transition-state theory on r2SCAN+rVV10 predicts that MoCl5 adsorbed on a full inhibitor layer of (tert-butyl)(dimethylamino)dimethylsilane (bound by SiMe2(tBu)(NMe2) + H* → SiC6H15* + C2H7N; 2.1 per nm²), less one molecule per cell, on a-SiO₂ with a surface OH coverage of 4.1 per nm² (1.45 nm² cell, gas at 10 Pa) (remark: not checked against measurements; one patch of a glass that a learned potential made; the slab has a lower form; with estimated vibrations) has a log10 of the equilibrium fractional coverage by the intact molecule, ignoring reactions (400 °C) of -7.9.
r2SCAN-D4/SMD//B3LYP-D4 with 12 explicit outer waters predicts that the aqueous equilibrium [Sb(OH)3] + NO3⁻ + H⁺ ⇌ [Sb(NO3)(OH)2(H2O)] (ligand, in any protonation state: nitrate) (remark: not checked against measurements, and ωB97M-V/SMD's mean absolute error on binding constants is 1.8 log units) has a log10 of the equilibrium constant at 25 °C of -2.4.
RPBE//r2SCAN+rVV10 predicts that the etch step *Hf + *OH + HF(g) + H2O(g) → *Hf-F + H2O(g) + H2O(g) (HF turning OH into H2O, with H2O as the proton's relay) on hydroxylated monoclinic HfO₂(1̄11) with terminal OH, bridging OH and H₂O densities of 2.3, 2.3 and 2.3 nm⁻², respectively (1.31 nm² cell) (remark: not checked against measurements; a better way to the gas may need less; no saddle was found; the barrier from the intact adsorbed state is unknown) has an overall barrier (largest rise from any state to a later one, desorption included) of 0.73 eV.
LAK on r2SCAN geometries gives an O atom (bonded to 3 Ga at 1.82 to 2.04 Å) in a-Ga₂O₃ (defect-free, quenched sample 1) (remark: such values missed their lab check; a learned potential made the glass) a quadrupole coupling C_Q of ¹⁷O of 4.55 MHz.